dissociation of adsorbed AlH(CH3)2Br into AlH(CH3)2* and Br* on Al-terminated Al3Ta(110) by rev-vdW-DF2 (remark: the barrier may be too low, as DFT didn't follow the whole path) → Al-Br distance in the transition state (breaking bond) 3.54 Å, magnitude of the transition state's imaginary frequency (rigid slab) 27 cm-1, net Bader charge on the adsorbate in the transition state -1.22 e, zero-point correction to the forward barrier -0.02 eV